Calculated properties

| crystal | symmetry | case | theory | remark | result |
|---|---|---|---|---|---|
| CdSnSbBi | R3m | on the lattice of PbSnSbBi | DFT (PBE) | - | density of states within about 0.2 eV of the Fermi level 0.704 states/eV per atom; mean Fermi velocity 5.392 10⁵ m/s |
| fcc LaH₃ | - | - | DFT (PBE) | - | density of states within about 0.2 eV of the Fermi level 0.036 states/eV per atom |
| ZrTiH2 | Pmmm | +2% biaxial strain in the (010) plane, other dimensions held | DFT (PBE) | - | density of states within about 0.2 eV of the Fermi level 0.609 states/eV per atom; mean Fermi velocity 2.676 10⁵ m/s; energy relative to the unstrained cell 7.913 meV/atom; mean in-plane stress, positive in tension 5.275 GPa |
| LiNbSe₃ | P4mm | - | DFT (PBEsol) | doubtful | density of states within about 0.2 eV of the Fermi level 0.127 states/eV per atom |
| Ca₂YCP | P4/mmm | - | r2SCAN+rVV10 | - | density of states within about 0.2 eV of the Fermi level 0.119 states/eV per atom |
| VWO₅ | I4mm | - | revPBE | - | density of states within about 0.2 eV of the Fermi level 0.311 states/eV per atom |
| Ru₂NiCu₃ | P-3m1 | - | DFT (PBE) | - | density of states within about 0.2 eV of the Fermi level 1.074 states/eV per atom; spin polarisation near the Fermi level 1.51 %; largest spin moment on one atom 0.325 μB |
| Ta2Nb2AsP3 | Pmm2 | +2.4% uniaxial strain along [100], other dimensions held | r2SCAN+rVV10 | doubtful: the k-mesh, or the interpolation on it, may be too coarse | density of states within about 0.2 eV of the Fermi level 0.111 states/eV per atom |
| Hf3TiN4 | Pm-3m | +1.5% biaxial strain in the (001) plane | r2SCAN meta-GGA | - | density of states within about 0.2 eV of the Fermi level 0.385 states/eV per atom; energy relative to the unstrained cell 9.075 meV/atom; mean in-plane stress, positive in tension 8.854 GPa |
| PtAl2 | I4/mmm | - | DFT (PBEsol) | - | density of states within about 0.2 eV of the Fermi level 0.236 states/eV per atom; mean Fermi velocity 9.625 10⁵ m/s; shear modulus (Hill average) 45.02 GPa; Young's modulus (Hill average) 123.3 GPa; elastic constant C11 178.5 GPa; elastic constant C12 171.2 GPa |
| delta2-MoN | - | - | DFT-LDA | - | density of states within about 0.2 eV of the Fermi level 0.769 states/eV per atom |
| ordered Hf₀.₅Zr₀.₅NbN₂ | Pmmm | +2.25% biaxial strain in the (100) plane, other dimensions held | DFT (PBE) | - | density of states within about 0.2 eV of the Fermi level 0.480 states/eV per atom; energy relative to the unstrained cell 20.42 meV/atom; mean in-plane stress, positive in tension 12.62 GPa |